Formula & Symmetry & System & Method & Remark & Computed bandgap [eV] & experiment \\
\hline
InTiO$_3$ & Pm-3m & - & GGA-PBEsol & - & 0.00 & - \\
BiSbSeTe$_2$ & Cm & - & HSE06 hybrid DFT & - & 0.23 & - \\
cubic BaTiO$_3$ & - & (001) plane strained biaxially by -2% & GGA-PBE & - & 1.68 & unstrained BaTiO3 (Pm-3m): band gap = 3.41 eV (thermal gap from high-temperature equilibrium conductivity (above 600 C), conductivity minimum vs PO2) \\
FeMn$_2$Ni & P4/mmm & - & LAK & not the ground state & 0.00 & - \\
ordered SnSe$_{0.2}$Te$_{0.8}$ & I4/mmm & - & HSE06 hybrid DFT & doubtful: the step to a band edge, which was taken from another method's bands, may not hold here & 0.00 & - \\
GaAlTeO$_6$ & P-42$_1$m & - & HSE06@PBE & - & 3.00 & - \\
InBNAs & P3m1 & - & rev-vdW-DF2 & - & 0.00 & - \\
NbO$_2$ & R-3m & - & r2SCAN+rVV10 & - & 0.00 & NbO2 (I41/a): band gap = 0.88 eV \\